Crystal  Symmetry  System  Theory  Remark  Result
Y$_4$RhNi  C2/c, No. 15  (110) face, 12.4 Å thick  r2SCAN+rVV10  -  density of states N(E) averaged over approximately E$_F$ ± 0.2 eV 0.994 states/eV per atom
CsNiI3  P63/mmc  (10-10) surface, 13.7 Å film  r2SCAN  not the ground state  maximum local spin moment 1.442 μ_B